First-principles data

formula; space group; experiment; method; result
orthorhombic Ge4S5; Immm, no. 71; -; r2SCAN+rVV10; "D_calc 4.30 g/cm3; energy above the convex hull of competing phases 145 meV/atom; cohesion energy 3.70 eV atom⁻¹; DOS at the Fermi level 0.36 per eV per atom"
karrooite (MgTi2O5); Cmcm, no. 63; density = 3.66 g/cm³; r2SCAN; "D_calc 3.67 g/cm3; energy above the convex hull of competing phases -2 meV/atom; cohesion energy 6.43 eV atom⁻¹"
rhombohedral SmCuO3; R-3c, no. 167; -; r2SCAN+U; "D_calc 7.93 g/cm3; energy above the convex hull of competing phases 64 meV/atom"
NiGeTe; P213; -; r2SCAN; "D_calc 7.72 g/cm3; energy above the convex hull of competing phases 86 meV/atom; cohesion energy 3.72 eV atom⁻¹; DOS at the Fermi level 0.27 per eV per atom"
tetragonal ordered Ba0.5Ca0.5FeN; P-4m2, no. 115; -; r2SCAN; "D_calc 4.93 g/cm3; energy above the convex hull of competing phases 77 meV/atom; cohesion energy 4.42 eV atom⁻¹; DOS at the Fermi level 0.01 per eV per atom"
La4Sn2O; I4/mmm; -; r2SCAN; "D_calc 6.39 g/cm3; energy above the convex hull of competing phases 34 meV/atom; cohesion energy 5.07 eV atom⁻¹; DOS at the Fermi level 0.47 per eV per atom"
triclinic ordered KGeTa0.5Nb0.5O5; P-1, no. 2; -; r2SCAN; "D_calc 5.07 g/cm3; energy above the convex hull of competing phases 19 meV/atom; cohesion energy 5.71 eV atom⁻¹"
trigonal Li2Zr4N5; P-3m1, no. 164; -; r2SCAN; "D_calc 6.07 g/cm3; energy above the convex hull of competing phases 14 meV/atom; cohesion energy 6.18 eV atom⁻¹; DOS at the Fermi level 0.25 per eV per atom"
cubic NF3; P213, no. 198; -; rev-vdW-DF2; "D_calc 1.91 g/cm3; energy above the convex hull of competing phases -473 meV/atom"
tetragonal SrAu2Sn2; P4/nmm, no. 129; -; r2SCAN; "D_calc 9.47 g/cm3; energy above the convex hull of competing phases -28 meV/atom; cohesion energy 3.58 eV atom⁻¹; DOS at the Fermi level 0.37 per eV per atom"
Ni3P; I-4; density = 7.66 g/cm³ (X-ray); r2SCAN; "D_calc 8.08 g/cm3; energy above the convex hull of competing phases -16 meV/atom; cohesion energy 4.77 eV atom⁻¹; DOS at the Fermi level 0.54 per eV per atom"
orthorhombic Ba2BiAlTe2Se3; Pnma, no. 62; -; r2SCAN; "D_calc 5.51 g/cm3; energy above the convex hull of competing phases 53 meV/atom; cohesion energy 3.84 eV atom⁻¹"